First-principles data

Compound	Space group	Case	Functional	Remark	Result
iridium oxide	P4_2/mnm	Ge hopping between interstitial positions	optB86b-vdW on r2SCAN geometries	not checked against measurements	Em along [001] 1.16 eV; Em (3D), upper bound 1.88 eV; transition-state solution energy of Ge, highest saddle, vs. elemental bulk Ge 4.48 eV
reaction Ru(cymene)(tmm)* → Ru(cyclo[C(CH(CH3)2)CHCHC(CH2)CHCH])(tmm)* + H* on Ru(0001) precovered with 7.5 CO per nm²	-	1.59 nm² cell, cymene: p-cymene, tmm: trimethylenemethane	harmonic transition-state theory on RPBE//rev-vdW-DF2	any barrier to entering the layer is left out; may be too fast, as any rise to the separated fragments isn't counted	log10 of the reactive sticking probability at 300 °C, assuming no blocking by the layer -38.1
ZrSiO4	I41/amd	P on Si's site next to a vacancy of O, charge +1	r2SCAN	such values missed their lab check	initial-state shift in O 1s core-electron binding energy (ΔCEBE) from its perfect-crystal value, for a single atom 3.4 Å from the defect center 0.25 eV; average change in oxygen 1s binding energy from its perfect-crystal value for 2 atoms 3.6 Å from the defect center (initial-state approximation) 0.30 eV; initial-state shift in O 1s core-electron binding energy (ΔCEBE) from its perfect-crystal value, for a single atom 4.0 Å from the defect center 0.45 eV; initial-state shift in Si 2p core-electron binding energy (ΔCEBE) from its perfect-crystal value, for a single atom 4.6 Å from the defect center 0.42 eV; initial-state shift in O 1s core-electron binding energy (ΔCEBE) from its perfect-crystal value, for a single atom 4.8 Å from the defect center 0.52 eV
decomposition of adsorbed SiHF to adsorbed SiH and adsorbed F on silicon-terminated HfSi(210) (indexed with b < c < a)	-	-	rev-vdW-DF2	this method missed its lab check	ETS − EIS, with the adsorbed reactant as initial state 0.14 eV
the reaction ZrCp2Cl2* + AlCl3* → ZrCp2Cl* + AlCl4* on Al-terminated D023-ZrAl3(110)	-	-	optB88-vdW//rev-vdW-DF2	the same calculation in rev-vdW-DF2 missed its lab check; a lower minimum lies just before the saddle; only an estimate, as no saddle converged; further bonds break past the saddle	activation barrier with respect to the separately adsorbed reactants 0.46 eV
wurtzite ZnS containing 50 at.% cadmium relative to total cations	-	no applied stress, one quasirandom Zn24Cd24S48 supercell, single-domain homogeneous reversal by way of the h-BN-type structure	HSE06 on r2SCAN+rVV10 geometries	not checked against measurements	switching barrier Eb 265.9 meV per formula unit
Si3H8* on Si-terminated C54-TiSi2(111) with 10.3 preadsorbed CH3* per nm²	-	cell cross-section 1.36 nm^2	r2SCAN+rVV10//rev-vdW-DF2	the same calculation in rev-vdW-DF2 missed its lab check on clean surfaces; the surface itself rearranges; it may split as it lands; an adsorbed state may be short-lived; the layer has a lower arrangement that the search missed; may include a further rebuilding of the surface; it binds differently on the clean surface	weakening of adsorption relative to the clean surface (positive if weaker) 0.38 eV
monoclinic hafnium oxide	P2_1/c	Bi substituting for Hf (Bi(Hf)), charge 0, spin 1/2, about C1 symmetry, nucleus: Hf with 7 O at 2.03 to 2.24 Å, 3.93 Å from the atom with the most spin	DD-PBE0 on HSE06 geometries	this charge is never the stable one; the isotropic part lacks core polarization	isotropic hyperfine coupling constant of ¹⁷⁷Hf 5.39 MHz; axial part (A∥ − A_iso)/2 of the ¹⁷⁷Hf hyperfine tensor 1.14 MHz